Simulation summary

crystal, symmetry, system, theory, result
silver tin gallium fluoride AgSnGaF6, "P3, trigonal", in the InSnGaF6 lattice, rev-vdW-DF2, mean distance to the nearest neighbour 2.049 Å; mean distance from the Ag site to its 9 nearest neighbours 2.948 Å
Ir4Sb4TeS3, "R3, rhombohedral", in the Ir4Bi4TeS3 lattice, hybrid DFT (HSE06), mean distance to the nearest neighbour 2.556 Å; mean distance from the Sb site to its 4 nearest neighbours 2.628 Å
Zr6B3N2, "C2/m, monoclinic", in the Zr6C3N2 lattice, DFT (r2SCAN), mean distance to the nearest neighbour 2.286 Å; mean distance from the B site to its 6 nearest neighbours 2.351 Å
Fe2Pd, P-3m1, on the lattice of Fe2Ni, DFT (PBEsol), mean distance to the nearest neighbour 2.392 Å; mean distance from the Pd site to its 14 nearest neighbours 2.594 Å
titanium tungsten oxide TiWO5, "Amm2, orthorhombic", "ε_biax = -3% in the (010) plane, all other strains zero", DFT (r2SCAN), mean distance to the nearest neighbour 1.855 Å; shortest distance from Ti to its first shell of neighbours 1.831 Å; longest distance from Ti to its first shell of neighbours 1.973 Å
silver lithium titanium sulfide Ag2Li2TiS4, "I-42m, tetragonal", +2% axial strain along [001] at fixed cross-section, hybrid DFT (HSE06), mean distance to the nearest neighbour 2.376 Å; shortest distance from Ti to its first shell of neighbours 2.261 Å; longest distance from Ti to its first shell of neighbours 2.261 Å
In2AlAs3, Cm, on the lattice of In2AlSb3, DFT (PBEsol), mean distance to the nearest neighbour 2.712 Å; mean distance from the As site to its 8 nearest neighbours 3.148 Å
iron diboride (FeB2), "P6/mmm, hexagonal", in the AlB2 lattice, DFT (PBEsol), mean distance to the nearest neighbour 1.948 Å; mean distance from the Fe site to its 12 nearest neighbours 2.378 Å